compound & symmetry & system & functional & remark & electron effective mass [electron masses] \\
\hline
Bi4Te4SeS & P2/m & - & LDA (VWN) & doubtful: the gap is so narrow that the bands may be inverted & 0.07 \\
AgHg2GaSeS3 & Cm & - & DFT (r2SCAN) & - & 0.07 \\
In5Cl3I2 & C2/m & - & DFT (PBEsol) & doubtful: it relaxed to a cell whose proportions differ from the given one's by over 8% & 0.23 \\
trigonal Ca2SCl2 & P-3m1 & - & HSE06+D3 & - & 0.65 \\
tetragonal Tl2PtCl4Br2 & I4/mmm & - & DFT (PBEsol) & - & 0.50 \\
monoclinic In4S3Se3 & Pm & - & PBEsol+D3 & - & 0.14 \\
monoclinic Sc5Ga2N7 & C2/m & - & r²SCAN+SOC & - & 0.41 \\
monoclinic Ba2CaCdTi2Se8 & Pm & - & DFT (LDA) & doubtful & 1.66 \\
rhombohedral HfSn2S3Se3 & R3 & 2D slab, thickness 1 layer & rVV10 & - & 0.36 \\
monoclinic Ca5As4P4 & C2/m & - & r²SCAN-L & - & 0.50 \\
NaTaBr6 & C2/m & sheet, 1 layer & HISS+SOC & doubtful & 1.48 \\
Mo2Se3Te & P2/m & - & DFT (LDA) & - & 0.55 \\
trigonal Ca2MgO3 & P-3m1 & - & sX-LDA & doubtful & 0.37 \\
monoclinic Sb2STe2 & Pm & 2D slab, 2-layer-thick film & r²SCAN+D3(BJ) & - & 0.15 \\
orthorhombic RbAgH2Br4 & I222 & - & TPSS & - & 0.41 \\
triclinic Ag2ZnSiS2Se2 & P1 & - & DFT (r2SCAN) & - & 0.18 \\